DFT results

According to DFT-r2SCAN, Na$_2$EuO$_2$ [No. 164] (remark: the magnetic order is undecided) has a maximum atomic magnetic moment μ$_{max}$ of 6.71 μ_B, a magnetization of 1.09 T, a magnitude of the spin polarisation P at the Fermi energy of 91 % and an E(lowest non-FM order) − E(FM) of 1 meV per magnetic atom. At the r2SCAN+U level, copper dichromate [No. 63] shows a maximum atomic magnetic moment μ$_{max}$ of 0.66 μ_B, a magnetization of 0.00 T and an E(lowest non-FM order) − E(FM) of -1 meV per magnetic atom. According to DFT-PBE, neptunium diboride [No. 191] has a maximum atomic magnetic moment μ$_{max}$ of 2.09 μ_B, a magnetization of 0.00 T, a magnitude of the spin polarisation P at the Fermi energy of 0.0 % and an E(lowest non-FM order) − E(FM) of -50 meV per magnetic atom. As measured, it has a saturation moment per atom of 0.1 μB (AlB2 type, approximate, magnetization). According to r2SCAN+rVV10, BiNiSe [P213] has a maximum atomic magnetic moment μ$_{max}$ of 0.08 μ_B, a magnetization of 0.02 T, a magnitude of the spin polarisation P at the Fermi energy of 21 % and an E(lowest non-FM order) − E(FM) of 0.0 meV per magnetic atom.